Simulation summary

* ordered W₀.₇₅Mo₀.₂₅Ta₂ in Immm, at 4 gigapascals: PET-OMAD-S (machine-learned potential) volume 17 Å³/atom
* BeHgGeS₄ in I4̄: DFT (PBEsol) volume 20 Å³/atom